First-principles data

Within r²SCAN on r²SCAN+rVV10 geometries, a surface Zr atom (bonded to 6 O, and to N of the adsorbate; 0.9 Å below the adsorbate-free surface's top heavy atom; one of 3 alike) beside the adsorbed product of the step Hf(NMe2)4 → Hf(NMe2)3* + NMe2* on ZrO2(-111) (monoclinic, clean surface) (surface coverage 0.75 nm⁻²) (remark: the product may have lower forms) is found to have a Bader charge on Zr in the ground state of 2.61 e, a Bader atomic charge q(Zr) in the core-hole final state, hole charge counted of 2.62 e and a full span of initial-state Zr 3d5/2 XPS shifts within the set of like atoms (highest − lowest) of 0.23 eV.